compound	symmetry	system	method	remark	site-projected magnetic moment at the solute, μ_solute [Bohr magnetons]	total magnetization change on defect formation [Bohr magnetons]
Nb	-	vanadium substitutional complexed with a lattice vacancy, in the lowest-energy configuration along its migration path	DFT (r2SCAN)	-	1.5	1.9
theta-TaN	P-6m2	Zr on Ta's site next to a vacancy of Ta, in the lowest form on its migration path	DFT (r2SCAN)	not checked against measurements	0.0	0.7